Calculated properties

Within r2SCAN meta-GGA, TiPd2Au3 (P21/m) is found to have a calculated energy band gap of 0.00 eV. TlPuF4 (P4/mmm, No. 123) was studied in r2SCAN+U, where its average Bader charge of Tl equals 0.89 e, its average Bader charge of Pu equals 2.35 e and its average Bader charge of F equals -0.81 e. Within r2SCAN+rVV10, Sr3PoSe2 (P-3m1, No. 164) is found to have a distance to the convex hull of 25 meV per atom, a cohesive energy (E_coh) of 4.43 eV per atom, a density of 5.25 g/cm^3 and a formation enthalpy with spin-orbit coupling of -2.117 eV per atom. Within r2SCAN meta-GGA, AgMn2InS4 (I-42m, No. 121) is found to have a shear modulus of 16.2 GPa, a modulus of elasticity of 44.7 GPa, a Poisson's ratio (μ) of 0.38, a density of 4.18 g/cm^3, an inverse volume compressibility of 59.9 GPa and a universal elastic anisotropy index of 0.95. orthorhombic CuNb2O6 was studied in r2SCAN meta-GGA, where its electron effective mass for density of states calculations equals 4.7 m₀, its effective density of states in the conduction band at 300 K equals 2.6e+20 cm^-3, its CB1–CB2 separation within the CBM spin channel equals 0.00 eV, its mh* equals 11 m₀, its mdh* equals 11 m₀ and its Nv at 300 K equals 8.9e+20 cm^-3. Within r2SCAN meta-GGA, TiNi2Ru (P4/mmm, No. 123) is found to have a titanium 3d occupation number per atom of 2.9, a centroid of the occupied Ti 3d PDOS (EF = 0) of -2.50 eV, a nickel 3d occupation number per atom of 8.8, a centroid of the occupied Ni 3d PDOS (EF = 0) of -2.17 eV, a ruthenium 4d occupation number per atom of 7.5 and a centroid of the occupied Ru 4d PDOS (EF = 0) of -2.72 eV. Within r2SCAN+rVV10 shifted to the HSE06 gap, FrKBr2 (R-3m, No. 166) is found to have a n(E ⊥ c) at 589 nm of 1.67 and a refractive index nc at 589 nm of 1.68. Within r2SCAN+rVV10, Si2Te (Cmcm, No. 63) is found to have a Si 3p projected DOS at the Fermi level (states/eV per Si atom) of 0.044, a Te 5s projected DOS at the Fermi level (states/eV per Te atom) of 0.004 and a Te 5p projected DOS at the Fermi level (states/eV per Te atom) of 0.091.